Simulation summary

- PbSi6C3Ge4 in R3m, no. 160: vdW-DF2 density of states within about 0.4 eV of the Fermi level 0.105 states/eV per atom
- Cu3IrGa8 in Pm-3m, no. 221: HSE06 (remark: doubtful) density of states within about 0.4 eV of the Fermi level 0.326 states/eV per atom
- Cr4CP3 in C2, no. 5, at p = 8 GPa: MS-B86bl density of states within about 0.4 eV of the Fermi level 0.570 states/eV per atom
- HfTiAsSb in P6_3mc, no. 186: r2SCAN+rVV10 density of states within about 0.4 eV of the Fermi level 0.634 states/eV per atom
- Ba7Y3C2 in Cmmm, no. 65: HSE06 density of states within about 0.4 eV of the Fermi level 1.083 states/eV per atom
- Lu2Br5 in P21/m, -3% uniaxial strain along [010]: r2SCAN+D3(BJ) (remark: doubtful: the average over energy may be far from the value at the Fermi level itself, and can even change the other way) density of states within about 0.4 eV of the Fermi level 0.353 states/eV per atom
- Hf2TiVO8 in Pmm2, no. 25, at p = 4.5 GPa: r²SCAN density of states within about 0.4 eV of the Fermi level 0.133 states/eV per atom, spin polarisation near the Fermi level 98.22 %, largest spin moment on one atom 1.016 μB
- Co3AsO8 in R-3m, no. 166, at p = 5 GPa: r²SCAN (remark: doubtful: the average over energy may be far from the value at the Fermi level itself, and can even change the other way) density of states within about 0.4 eV of the Fermi level 0.504 states/eV per atom
- IrGe4 in P3_121, no. 152, biaxially strained by -1.5% in the (0001) plane: PBEsol density of states within about 0.4 eV of the Fermi level 0.253 states/eV per atom, energy relative to the unstrained cell 5.934 meV/atom, mean in-plane stress, positive in tension -3.607 GPa
- Nb4VB6 in Cmmm, no. 65: MS0 density of states within about 0.4 eV of the Fermi level 0.313 states/eV per atom
- SnZn5Se5Te in P3m1, no. 156: optB88-vdW density of states within about 0.4 eV of the Fermi level 0.196 states/eV per atom
- La8Sb2Te4SeS in C2/m: r2SCAN+SOC density of states within about 0.4 eV of the Fermi level 0.528 states/eV per atom